Computed values

[DFT (PBEsol)] PaRh2P2 (P-3m1): fully quasi-harmonic average linear thermal expansivity at 300 K using the PBEsol functional = 7.0 ppm/K, PBEsol percentage of the other modes' thermal expansion cancelled at 300 K by phonons that stiffen on expansion = 0.0 %, absolute value of the average CLTE at 300 K, calculated with PBEsol = 6.8 ppm/K
[DFT (r2SCAN)] MoNiB2 (Amm2): E_form = -0.32 eV atom⁻¹